one lead atom on an unsupported, defect-free monolayer of 1H-MoS2, adsorption site, 81-atom periodic sheet / HSE06+rVV10 on r2SCAN+rVV10 geometries / absolute HOMO level on the vacuum scale, atom side: -4.72 eV / LUMO energy relative to the vacuum level on the atom's side: -4.02 eV
amorphous-phase InGaZnO4, O vacancy holding one H (charge 0; as H on metal; the missing O was bonded to 1 In, 1 Ga and 1 Zn; nearest metals Ga at 1.8 Å, Zn at 2.1 Å, In at 2.5 Å, Zn at 2.7 Å and Zn at 3.2 Å) / HSE06 on r2SCAN geometries (remark: not checked against measurements; a learned potential made the glass; it may ionize in a larger cell; this form is never the stable one in HSE06) / rms EPR linewidth ΔB_rms (whole pattern, In, Ga and H hyperfine structure): 646.7 mT / rms EPR linewidth ΔB_rms (whole pattern, In, Ga and H hyperfine structure, top-contributing nucleus left out): 22.5 mT / spin participation number divided by the number of atoms in the cell (N ≈ 170): 0.031